Calculated properties

We ran hybrid DFT (HSE06) on Ca substituting for Si in 4H-SiC (P6$_3$mc, #186) (4H polytype, charge 0, spin 1, on the quasi-cubic site of Si, about Cs symmetry, nucleus: C with 4 Si at 1.87 to 1.90 Å, 2.76 Å from the atom with the most spin, mean of 2 alike) and found that its smallest-magnitude principal value of the ¹³C hyperfine tensor is 4.86 MHz, its principal ¹³C hyperfine coupling constant of intermediate magnitude is 4.96 MHz, its ¹³C hyperfine tensor eigenvalue with the largest absolute value is 15.4 MHz and its core spin-polarisation contribution to the ¹³C Fermi contact term is -3.65 MHz.